DFT results

SeSn (P213), (1 1 0) surface; r2SCAN meta-GGA; surface energy 0.21 J/m²
NbW3 (Pm-3n), (221) surface; r2SCAN meta-GGA; surface energy 3.30 J/m²
Cu4Ge3Li7MgSi (P-42m), (1 1 1) surface; r²SCAN+rVV10; surface energy 0.98 J/m²
Be4C4SiZn (P-4m2), (1 1 4) surface; r2SCAN meta-GGA; surface energy 1.04 J/m²
Bi2LiY (P4/nmm), (1 1 2) surface; r2SCAN meta-GGA; surface energy 0.61 J/m²
marcasite-type FeSe2 (Pnnm), (1 2 0) surface, NM calculation; r2SCAN meta-GGA; surface energy 1.00 J/m²
NiPt2V (Pmmn), (2 1 1) surface, NM calculation; r2SCAN meta-GGA; surface energy 2.37 J/m²
Cd3MgSb8 (C222), (0 1 0) surface; r²SCAN+rVV10; surface energy 0.47 J/m²
CrFe2LiO8Rh2 (P43212), (1 0 2) surface; r²SCAN+U (remark: may be polar); surface energy 1.72 J/m²
AlGaGeN4Zn (Pc), (0 1 0) surface; r2SCAN meta-GGA; surface energy 1.94 J/m²
AlFO (Cmcm), (0 1 0) surface; r2SCAN meta-GGA; surface energy 1.04 J/m²
BaO6PbTi2 (I4mm), (1 0 0) surface; r2SCAN meta-GGA; surface energy 1.14 J/m²